First-principles data

DFT-PBEsol predicts that Ca2MgHg4Ga3 [P-4m2, tetragonal] (remark: without LO-TO splitting) has a highest phonon wavenumber at q = 0 (without LO–TO splitting) of 224 1/cm.